At the DFT-r2SCAN level, Ce on the Si site in zinc-blende Ge₀.₅Si₀.₅ shows a Bader charge of the Ce atom in charge state 0 of 1.41 e.
According to HSE06-D3(BJ)//r2SCAN+rVV10, the reaction O-GaEt2* + H2O → O-GaEt(OH)* + C2H6 (co-reactant's ligand exchange; following O-H* + GaEt3 → O-GaEt2* + C2H6; the grafted Ga is bonded to one O and one OH of the surface) on hydroxylated α-Al2O3(0001), with 15.3 bridging OH per nm² (1.37 nm² cell) has a computed E_LUMO − E_HOMO of the thin slab before the step (surface states counted) of 4.78 eV, an E_HOMO (slab, vs. vacuum, before reaction) of -5.70 eV, a lowest unoccupied eigenvalue of the slab prior to the step (E_vac = 0) of -0.92 eV, a computed gap between the highest occupied and lowest unoccupied levels of the thin slab at the transition state (surface states included) of 5.03 eV, a computed post-reaction bandgap of the thin slab with surface states included and any volatile product desorbed of 5.60 eV and a vacuum-aligned highest occupied eigenvalue of the slab in the final state without any gas-phase product of -6.48 eV.